First-principles data

WC run on hexagonal RuWCN (space group No. 186) finished: D(E) averaged from about 0.2 eV below to about 0.2 eV above EF = 0.626 states/eV per atom
DFT (PBE) run on trigonal NbMoN2 (space group No. 164), -1.2% biaxial strain in the (10-10) plane finished: D(E) averaged from about 0.2 eV below to about 0.2 eV above EF = 0.403 states/eV per atom, ⟨vF⟩ = 5.880 10⁵ m/s, energy difference ΔE with respect to the unstrained lattice = 6.627 meV atom⁻¹, half-trace of the in-plane stress tensor (compression negative) = -8.312 GPa